Simulation summary

- copper nickel platinum oxide (CuNiPtO4) (Imma): r2SCAN+U energy of formation -0.88 eV per atom
- SmCu3ScTc3O12 (R-3): r2SCAN+U+rVV10 energy of formation -2.03 eV per atom
- copper titanium telluride (CuTi2Te4) (Fd-3m): r2SCAN energy of formation -0.68 eV per atom
- indium tantalum sulfide (InTaS4) (P2/c): r2SCAN+rVV10 energy of formation -0.87 eV per atom
- tantalum platinum germanide (Ta4Pt5Ge5) (P2_12_12_1): r2SCAN energy of formation -0.45 eV per atom
- zinc molybdenum technetium nitride (Zn2MoTc2N6) (P1): r2SCAN energy of formation -0.23 eV per atom
- scandium germanide (Sc3Ge2) (R3m): r2SCAN energy of formation -0.89 eV per atom
- barium gold antimonide (Ba5AuSb3) (P6_3/mcm): r2SCAN energy of formation -1.24 eV per atom
- barium yttrium tungsten telluride (BaY2WTe6) (Pm): r2SCAN energy of formation -1.25 eV per atom
- Mg7Zn2Fe21O39N (P1): r2SCAN energy of formation -1.86 eV per atom
- CoOF (P2_1/m): r2SCAN+U+rVV10 energy of formation -1.42 eV per atom
- TaMo2N5 (Pca21): r2SCAN energy of formation -0.77 eV per atom
- Cu2PdGeO5 (P2/m): r2SCAN energy of formation -1.06 eV per atom
- TiNb4S8 (R3m): r2SCAN energy of formation -1.42 eV per atom
- Li5In2VS8 (P-42m): HSE06 energy of formation -1.12 eV per atom
- tantalum iron arsenide (TaFe2As3) (I4/mmm): r2SCAN+rVV10 energy of formation -0.03 eV per atom
- cobalt hafnium oxide (CoHf2O5) (P2_1/m): r2SCAN+U energy of formation -3.21 eV per atom
- molybdenum oxide (Mo3O4) (I4_1/amd): r2SCAN+U energy of formation -1.62 eV per atom
- MnTe2 (Fd-3m): r2SCAN energy of formation -0.39 eV per atom [expt.: MnTe2 (Pa-3): formation enthalpy -30 kcal/mol, or -0.434 eV/atom (298 K)]
- palladium hafnium oxide (PdHfO4) (P2/m): r2SCAN energy of formation -2.09 eV per atom
- MoReOs6 intermetallic (P-6m2): r2SCAN energy of formation -0.07 eV per atom
- MoCoB (Pnma): r2SCAN energy of formation -0.38 eV per atom
- YbYI5 (Cmcm): r2SCAN+rVV10 energy of formation -1.61 eV per atom
- calcium palladium rhodium fluoride (Ca2PdRhF8) (C2/m): HSE06 energy of formation -2.72 eV per atom